* neutral Al atom interacting with a neutral Te atom in vacuum, most stable electronic state found: scalar-relativistic r2SCAN relative energy E_rel of the second-lowest vs. the lowest electronic configuration found at 0.4 Å 0.07 eV, relative energy E_rel of the second-lowest vs. the lowest electronic configuration found at 0.45 Å 0.02 eV, relative energy E_rel of the second-lowest vs. the lowest electronic configuration found at 0.5 Å 0.90 eV, relative energy E_rel of the second-lowest vs. the lowest electronic configuration found at 0.6 Å 0.79 eV
* an isolated pair of neutral Na and Si atoms, lowest electronic state found: scalar-relativistic r2SCAN relative energy E_rel of the second-lowest vs. the lowest electronic configuration found at 0.7 Å 0.20 eV, relative energy E_rel of the second-lowest vs. the lowest electronic configuration found at 0.8 Å 0.12 eV, relative energy E_rel of the second-lowest vs. the lowest electronic configuration found at 0.9 Å 0.20 eV, relative energy E_rel of the second-lowest vs. the lowest electronic configuration found at 1 Å 0.17 eV, relative energy E_rel of the second-lowest vs. the lowest electronic configuration found at 1.1 Å 0.11 eV, relative energy E_rel of the second-lowest vs. the lowest electronic configuration found at 1.2 Å 0.07 eV
* an isolated pair of neutral He and V atoms, lowest electronic state found: scalar-relativistic r2SCAN relative energy E_rel of the second-lowest vs. the lowest electronic configuration found at 0.9 Å 0.26 eV, relative energy E_rel of the second-lowest vs. the lowest electronic configuration found at 1 Å 0.01 eV, relative energy E_rel of the second-lowest vs. the lowest electronic configuration found at 1.1 Å 0.19 eV, relative energy E_rel of the second-lowest vs. the lowest electronic configuration found at 1.2 Å 0.34 eV, relative energy E_rel of the second-lowest vs. the lowest electronic configuration found at 1.3 Å 0.46 eV, relative energy E_rel of the second-lowest vs. the lowest electronic configuration found at 1.4 Å 0.54 eV
* neutral H atom interacting with a neutral In atom in vacuum, most stable electronic state found: scalar-relativistic r2SCAN relative energy E_rel of the second-lowest vs. the lowest electronic configuration found at 0.6 Å 0.47 eV, relative energy E_rel of the second-lowest vs. the lowest electronic configuration found at 0.7 Å 0.29 eV, relative energy E_rel of the second-lowest vs. the lowest electronic configuration found at 0.8 Å 0.03 eV, relative energy E_rel of the second-lowest vs. the lowest electronic configuration found at 0.9 Å 0.26 eV, relative energy E_rel of the second-lowest vs. the lowest electronic configuration found at 1 Å 0.54 eV, relative energy E_rel of the second-lowest vs. the lowest electronic configuration found at 1.1 Å 0.80 eV
* neutral Rb atom interacting with a neutral La atom in vacuum, most stable electronic state found: scalar-relativistic r2SCAN relative energy E_rel of the second-lowest vs. the lowest electronic configuration found at 1.1 Å 0.19 eV, relative energy E_rel of the second-lowest vs. the lowest electronic configuration found at 1.2 Å 0.04 eV, relative energy E_rel of the second-lowest vs. the lowest electronic configuration found at 1.3 Å 0.03 eV, relative energy E_rel of the second-lowest vs. the lowest electronic configuration found at 1.4 Å 0.25 eV, relative energy E_rel of the second-lowest vs. the lowest electronic configuration found at 1.5 Å 0.15 eV, relative energy E_rel of the second-lowest vs. the lowest electronic configuration found at 1.6 Å 0.23 eV
* neutral H atom interacting with a neutral Al atom in vacuum, most stable electronic state found: scalar-relativistic r2SCAN relative energy E_rel of the second-lowest vs. the lowest electronic configuration found at 0.6 Å 0.12 eV, relative energy E_rel of the second-lowest vs. the lowest electronic configuration found at 0.7 Å 0.47 eV, relative energy E_rel of the second-lowest vs. the lowest electronic configuration found at 0.8 Å 0.69 eV, relative energy E_rel of the second-lowest vs. the lowest electronic configuration found at 0.9 Å 0.85 eV, relative energy E_rel of the second-lowest vs. the lowest electronic configuration found at 1 Å 0.96 eV
* neutral Ge atom interacting with a neutral Nb atom in vacuum, most stable electronic state found: scalar-relativistic r2SCAN relative energy E_rel of the second-lowest vs. the lowest electronic configuration found at 1.1 Å 0.06 eV, relative energy E_rel of the second-lowest vs. the lowest electronic configuration found at 1.2 Å 0.67 eV, relative energy E_rel of the second-lowest vs. the lowest electronic configuration found at 1.4 Å 0.98 eV, relative energy E_rel of the second-lowest vs. the lowest electronic configuration found at 1.5 Å 0.30 eV, relative energy E_rel of the second-lowest vs. the lowest electronic configuration found at 1.6 Å 0.20 eV, relative energy E_rel of the second-lowest vs. the lowest electronic configuration found at 1.8 Å 0.36 eV
* neutral C atom interacting with a neutral F atom in vacuum, most stable electronic state found: scalar-relativistic r2SCAN relative energy E_rel of the second-lowest vs. the lowest electronic configuration found at 0.05 Å 0.13 eV, relative energy E_rel of the second-lowest vs. the lowest electronic configuration found at 0.1 Å 0.64 eV, relative energy E_rel of the second-lowest vs. the lowest electronic configuration found at 0.125 Å 0.11 eV, relative energy E_rel of the second-lowest vs. the lowest electronic configuration found at 0.15 Å 0.27 eV, relative energy E_rel of the second-lowest vs. the lowest electronic configuration found at 0.2 Å 0.73 eV, relative energy E_rel of the second-lowest vs. the lowest electronic configuration found at 0.25 Å 0.95 eV
* neutral Zr atom interacting with a second neutral Zr atom in vacuum, most stable electronic state found: scalar-relativistic r2SCAN (remark: the basis may hold a barely bound electron too tightly) relative energy E_rel of the second-lowest vs. the lowest electronic configuration found at 0.35 Å 0.67 eV
* an isolated pair of neutral Ca and Ta atoms, lowest electronic state found: scalar-relativistic r2SCAN relative energy E_rel of the second-lowest vs. the lowest electronic configuration found at 0.3 Å 0.94 eV, relative energy E_rel of the second-lowest vs. the lowest electronic configuration found at 0.35 Å 0.48 eV, relative energy E_rel of the second-lowest vs. the lowest electronic configuration found at 0.6 Å 0.50 eV, relative energy E_rel of the second-lowest vs. the lowest electronic configuration found at 0.7 Å 0.29 eV, relative energy E_rel of the second-lowest vs. the lowest electronic configuration found at 0.8 Å 0.69 eV, relative energy E_rel of the second-lowest vs. the lowest electronic configuration found at 1 Å 0.59 eV
* neutral V atom interacting with a neutral Rh atom in vacuum, most stable electronic state found: scalar-relativistic r2SCAN relative energy E_rel of the second-lowest vs. the lowest electronic configuration found at 0.45 Å 0.88 eV, relative energy E_rel of the second-lowest vs. the lowest electronic configuration found at 0.5 Å 0.14 eV, relative energy E_rel of the second-lowest vs. the lowest electronic configuration found at 0.6 Å 0.21 eV, relative energy E_rel of the second-lowest vs. the lowest electronic configuration found at 0.7 Å 0.50 eV, relative energy E_rel of the second-lowest vs. the lowest electronic configuration found at 0.8 Å 0.79 eV, relative energy E_rel of the second-lowest vs. the lowest electronic configuration found at 0.9 Å 0.55 eV
* neutral Ti atom interacting with a neutral Ge atom in vacuum, most stable electronic state found: scalar-relativistic r2SCAN relative energy E_rel of the second-lowest vs. the lowest electronic configuration found at 1.4 Å 0.52 eV, relative energy E_rel of the second-lowest vs. the lowest electronic configuration found at 1.5 Å 0.02 eV, relative energy E_rel of the second-lowest vs. the lowest electronic configuration found at 1.6 Å 0.28 eV, relative energy E_rel of the second-lowest vs. the lowest electronic configuration found at 1.8 Å 0.29 eV, relative energy E_rel of the second-lowest vs. the lowest electronic configuration found at 2.2 Å 0.02 eV